First-principles data

Crystal & Space group & Case & Method & Remark & Result \\
\hline
hydroxylated rutile SnO2(110), with 4.7 terminal OH and 4.7 bridging OH per nm², after adsorbing 1.6 HCl per nm² & - & removal of one surface atom as H2O(g), simulation cell with a 1.29 nm² cross-section parallel to the surface & HSE06//r2SCAN+rVV10 & not checked against measurements; an upper bound; sensitive to the slab's thickness & lowest removal energy found among the sites, with any ligands supplied by the surface 0.73 eV \\
hydroxylated ZrO₂(-111) in the monoclinic phase, with 4.5 bridging OH/nm² & - & reaction MoOCl4 → MoOCl3* + Cl*, cell footprint 1.33 nm² & r2SCAN+rVV10 & this method missed its lab check on barriers & apparent barrier (transition state vs. separated reactants) -1.52 eV \\
a shorted capacitor of polar (Pca21) Hf0.5Zr0.5O2 (001) between W(110) electrodes & - & 8 cation planes thick, ordered alloy, bcc W strained to fit the film, abrupt single-domain model, polarization counted from cubic fluorite, with 1/2 O added and 1/2 H added for each outermost cation at its top interface, polarized toward the top interface & PBEsol on r2SCAN+rVV10 geometries & the same calculation in HSE06 missed its lab check & Φn (P pointing away from the interface) 1.31 eV; EC − EF at the interface that the polarisation points towards 1.40 eV; hole injection barrier at the electrode from which the polarization points away 2.74 eV; φBp at the interface where P points from the film into the electrode 2.65 eV \\
H_i near the a-Al₂O₃/a-SiO₂ interface & - & d = 5.1 Å from interface 1 into a-SiO₂, bonding: 1 O (q = +1), 1 Si (q = -1) & TASK & one site in one model; a metastable level in HSE06; its depth differs with its charge; the same calculation in HSE06 missed its lab check & thermodynamic transition level ε(+1/0) relative to the valence band maximum of amorphous Al₂O₃ 4.05 eV; thermodynamic transition level ε(0/-1) relative to the valence band maximum of amorphous Al₂O₃ 1.25 eV \\
InGaZnO₄ (amorphous, low density, 4.75 g/cm³) & - & O atom (bonded to 1 In, 1 Ga and 1 Zn at 1.82 to 2.19 Å), pristine, quenched model 1 & HSE06 on r2SCAN geometries & such values missed their lab check; a learned potential made the glass & ¹⁷O QCC (C_Q) 5.44 MHz \\
electron-induced loss of a singly charged hydrogen cation from gas-phase SiH₃(OAc) leaving neutral SiH₂(OAc) and 2 free electrons & - & - & ωB97M-V//ωB97X-D3(BJ) & not checked against measurements & thermochemical threshold at 0 K 17.45 eV \\
Al(110) slab, initially bare, with O surface coverage of 6.7 atoms per square nanometre & - & simulation cell with a 0.90 nm² cross-section parallel to the surface & r2SCAN+rVV10 & a rebuilt layer, which a real surface needn't reach & ⟨q_Bader⟩ before modification, lifted surface Al bonded to 4 added O -0.02 e; average Bader atomic charge after the modification, for lifted surface Al bonded to 4 of the added O 2.52 e; pre-modification mean bond distance of intact back bonds to Al for lifted surface Al coordinated by 4 added O 2.797 Å; average length of the intact Al–Al back bonds after surface modification, for a lifted surface Al bonded to 4 added O 2.928 Å \\
gas-phase dissociative electron attachment e⁻ + PMe2(OtBu) → PMe2⁻ + OtBu & - & - & B2GP-PLYP-D3(BJ)//ωB97X-D3(BJ) & not checked against measurements & thermochemical threshold at 0 K 3.15 eV \\
Ru(0001)-p(2×2)-O (θ = 1/4, hcp sites) & - & N atom (bonded to H and 2 C) of intact adsorbed imidazole, at a coverage of 0.99/nm² & r2SCAN+rVV10 & - & d_N-H 1.00 Å; shortest N–C bond length 1.34 Å; largest bonded N–C distance 1.37 Å; perpendicular height above the outermost heavy atom of the adsorbate-free substrate 3.0 Å \\
polar o-phase (Pca21) HfO₂ (011) film with 8 layers of metal ions and vacuum on both sides & - & polar direction c, 37 Å² surface cell with 1 F⁻ attached to the positive face and 1 O exchanged for F on the negative face & r2SCAN+rVV10 & not checked against measurements; the k-mesh can miss a band edge & bulk-referenced electron affinity (positive polarization face) 3.73 eV; EA (bulk band edge, negative polar face) 1.65 eV \\
clean tungsten (110) surface & - & HfCl4 adsorbed on a full inhibitor layer of trichloro(propyl)silane (bound by Si(nPr)Cl3 → SiC3H7* + 3 Cl*; 1.3 per nm²), less one molecule per cell,, cell footprint 1.48 nm² & r2SCAN+rVV10 & not checked against measurements & non-dissociative adsorption energy (negative if bound) -3.07 eV \\
charge-compensated La/Gd co-doped polar orthorhombic HfO₂ (Pca2_1) with La on 6.25% and Gd on 6.25% of cation sites and vacancies on 3.12% of O sites & - & zero external stress, random alloy modelled by one Hf₂₈La₂Gd₂O₆₂ SQS & HSE06 & not checked against measurements; the polar phase is strongly distorted & bulk modulus (Voigt–Reuss–Hill average) 206 GPa; Hill shear modulus, GH 89 GPa \\
atomic O adsorbed on bare anatase TiO2(001) & - & surface coverage 0.78 /nm² & HSE06-D3//r2SCAN+rVV10 & not checked against measurements; the real surface's reconstruction is left out; a bond of the surface opens & E_slab+ads − E_slab − E_ads,free -2.80 eV; adsorption energy with respect to 1/2 O₂(g) -0.09 eV \\
wurtzite Al0.75Sc0.25N with Zn on 8.33% of the cation sites and Zr on 8.33% of the cation sites & - & stress-free, one quasi-random Al28Sc12Zr4Zn4N48 cell & HSE06 & the same calculation in r2SCAN+rVV10 missed its lab check & squared thickness-mode coupling factor k_t² 21.2 % \\
Si(100)-(2×1) with H-Si-Si-H surface dimers & - & reaction Si-H* + Hf(OMe)4 → Si-Hf(OMe)3* + MeOH (ligand exchange on a hydrogen-ended surface), cell cross-section 1.18 nm² parallel to the surface & HSE06-D3(BJ)//r2SCAN+rVV10 & not checked against measurements & ΔE‡ (from the adsorbed state) 1.11 eV; apparent activation energy (TS relative to the separated reactants) 0.52 eV; barrier for the back reaction of the adsorbed products 0.79 eV; energetic span of the reaction path, desorption included (largest rise from any state to a later one) 1.11 eV \\
pair of neutral Mg and Ti atoms in vacuum & - & classical trajectories on the repulsive branch of the lowest potential curve found, at the stated c.m. energy & scalar-relativistic ωB97M-V & not checked against measurements & momentum-transfer cross section at 100 eV 3.10 Å²; momentum-transfer cross section at 300 eV 1.63 Å²; momentum-transfer cross section at 1000 eV 0.725 Å²; momentum-transfer cross section at 3000 eV 0.321 Å² \\
gallium antimonide & - & point defect In_Ga, 1 × 10²⁰ neutral defects per cubic centimeter & PBEsol (partly with r2SCAN force constants) + T-matrix and Boltzmann transport & the same calculation in r2SCAN missed its lab check; the host's gap nearly or wholly closes in this functional & LTC at room temperature with the defect modelled solely by its mass difference ΔM 25.8 W m⁻¹ K⁻¹; LTC at room temperature with the defect modelled solely by changes in interatomic force constants 26.2 W m⁻¹ K⁻¹ \\
cubic BAs & F-43m & Cu on B's site, charge -2 & r²SCAN & - & Cu–As interatomic distance (4 closest As neighbours) 2.21 Å; Cu–As bond-stretching force constant (4 nearest As neighbours) 9.8 eV/Å² \\
1,2,4-triazole adsorbed on TiN(111), with a full layer of NH in the places of the next N & - & adsorbed as the whole molecule, 1.08 per square nanometre & vdW-DF2 & not checked against measurements; an idealized termination & E_slab+ads − E_slab − E_ads,free -0.40 eV \\
the reaction Mo(C6H6)2* → Mo(cyclo[CCHCHCHCHCH])(C6H6)* + H* on Mo(110) & - & - & harmonic transition-state theory on rev-vdW-DF2 & this method missed its lab check on barriers & lg(k_fwd/s⁻¹) at 200 °C 7.7; lg(k_fwd/s⁻¹) at 300 °C 8.7; lg(k_fwd/s⁻¹) at 400 °C 9.4; common logarithm of the rate constant of the back reaction in s⁻¹ per site, at 300 °C and unit coverages -23.5; log10 of the reaction probability per gas-surface collision at 300 °C 0.0 \\
PhSH adsorbed on dried amorphous SiO2, with strained, exposed Si and 1.4 free OH per nm² & - & coverage 0.69 per nm², intact & HSE06-D3//r2SCAN+rVV10 & the same calculation in r2SCAN+rVV10 missed its lab check; one small patch, and a learned potential made the glass; the surface is metastable, as it has a lower form & E_slab+ads − E_slab − E_ads,free -1.24 eV \\
CH3CH2CH3 adsorbed on Si-terminated IrSi(011) (axes b < a < c) & - & - & r2SCAN+rVV10//rev-vdW-DF2 & the same calculation in rev-vdW-DF2 missed its lab check on binding energies & adsorption Gibbs free energy ΔG_ads(T, p) at T = 200 °C and p = 10 Pa, harmonic approximation 0.66 eV; adsorption Gibbs free energy ΔG_ads(T, p) at T = 300 °C and p = 10 Pa, harmonic approximation 0.87 eV; adsorption Gibbs free energy ΔG_ads(T, p) at T = 400 °C and p = 10 Pa, harmonic approximation 1.08 eV \\
chlorine loss from adsorbed TiCl₄ (TiCl₄* → TiCl₃* + Cl*) on the Si/Ti-terminated C54-TiSi₂(131) slab with bulk axes a < b < c & - & - & harmonic transition-state theory on r2SCAN+rVV10//rev-vdW-DF2 & the same calculation in rev-vdW-DF2 missed its lab check on barriers; the saddle has no imaginary mode on a rigid slab; it probably has a faster way to split & lg(k_fwd/s⁻¹) at 200 °C 10.7; lg(k_fwd/s⁻¹) at 300 °C 11.1; lg(k_fwd/s⁻¹) at 400 °C 11.3; common logarithm of the rate constant of the back reaction in s⁻¹ per site, at 300 °C and unit coverages 0.9; log10 of the reaction probability per gas-surface collision at 300 °C 0.0 \\
Mg/Si co-substituted wurtzite Al₀.₆₇Sc₀.₃₃N with cation-site fractions of 8.33% Mg and 8.33% Si & - & unstressed single-domain crystal, disorder represented by a single Al₂₄Sc₁₆Si₄Mg₄N₄₈ quasirandom cell & HSE06 & the same calculation in r2SCAN+rVV10 missed its lab check & d33 piezoelectric coefficient 25.8 pm/V; d31 piezoelectric coefficient -9.1 pm/V; d15 piezoelectric coefficient -2.4 pm/V; d33,f piezo coefficient of a clamped thin film (c-axis direction) 13.48 pm/V \\
amorphous gallium zinc oxide with an atomic Ga:Zn ratio of 1:5 & - & O atom (neighbours Zn at 1.92 Å (which has 4 O), Zn at 1.93 Å (3 O), Zn at 2.00 Å (4 O), Zn at 2.03 Å (3 O); 2.46 Å from the defect) at an O vacancy holding one H (charge +1; as H on metal; the missing O was bonded to 4 Zn; nearest metals Zn at 1.7 Å, Zn at 2.1 Å, Zn at 2.7 Å, Zn at 2.7 Å and Ga at 3.2 Å) & r²SCAN & such values missed their lab check; a learned potential made the glass & ¹⁷O QCC (C_Q) -2.00 MHz; ηQ 0.47 \\
bare Cu(111) & - & reaction Ru(EtCp)2 → C14H17Ru* + H* (by C-H scission; Ru(EtCp)2 = bis(ethylcyclopentadienyl)ruthenium) at a full inhibitor layer of butylamine (bound by BuNH2 → C4H10N* + ½ H2; 6.1 per nm²), less one molecule per cell,, 1.48 nm² cell, gas at 10 Pa & transition-state theory on optB88-vdW//r2SCAN+rVV10 & not checked against measurements; an unconfirmed saddle; with estimated vibrations & Arrhenius activation energy referenced to the adsorbed state at 250 °C 2.28 eV; decadic logarithm of the rate coefficient in s⁻¹ for reaction out of the adsorbed state at 250 °C -8.1; log10 of the backward rate constant (s⁻¹) at 250 °C 10.0; log10 of the reaction probability at 250 °C -17.6 \\
surface reaction Rh(CO)₄(ads) → Rh(CO)₃(ads) + CO(ads) on Rh(111) at an initial CO coverage of 4.0 nm⁻² & - & 1.01 nm² of surface per periodic cell & harmonic transition-state theory on RPBE//rev-vdW-DF2 & - & common logarithm of the rate constant of the back reaction in s⁻¹ per site, at 300 °C and unit coverages 11.1 \\
β-silicon nitride & P6₃/m & C_Si-V_N pair, charge 0, spin 1/2, on the N site with 3 Si at a mean 1.73 Å, about Cs symmetry, nucleus: Si with 4 N at 1.72 to 1.78 Å, 2.83 Å from the atom with the most spin, mean of 2 alike & HSE06 & - & N↑ − N↓ in the atom's Voronoi cell 0.012 electrons; Ns↑ − Ns↓ in the atom's PAW sphere 0.002 electrons; net p-electron spin within the atom's projector augmented-wave sphere 0.003 electrons; integrated d spin density inside the atomic PAW sphere 0.002 electrons \\
the reactant complex of the gas-phase reaction MoO2Br2 + Si(OH)(CH3)(OSiH3)2 → MoO2(OSi(CH3)(OSiH3)2)Br + HBr & - & singlet; second reactant: a molecular model of a silanol beside a methyl; surface modeled: a low-k organosilicate & ωB97X-D3(BJ) & - & relative entropy at 298 K and 1 bar (vs. separated reactants) -207.1 J/(mol K); Hirshfeld partial charge summed over the first reactant's atoms -0.04 e \\
bare α-Al2O3(0001) & - & ordered monolayer of the phosphonic acid C2H7O3P (R-PO(OH)2 → RPO3H* + H*, R = ethyl, H* on a surface anion), 5.11 molecules per nm², 1 per cell & r2SCAN+rVV10 on rev-vdW-DF2 geometries & this kind of calculation missed its lab check; such changes were mostly too negative; protons moved, so the layer isn't quite the equation's product; includes a rearrangement of the surface & ΔΦ (vacuum level shift, no band bending) -0.05 eV \\
pair of neutral C and Ni atoms in vacuum & - & lowest unrestricted SCF solution located & scalar-relativistic r2SCAN & spin-contaminated, so the true ground state's may differ & net unpaired electron count at an internuclear distance of 0.5 Å 2 \\
gaseous CrBr4 & - & name: chromium tetrabromide & ωB97M-V//ωB97X-D3(BJ) & - & ground-state spin multiplicity (2S + 1) 3 \\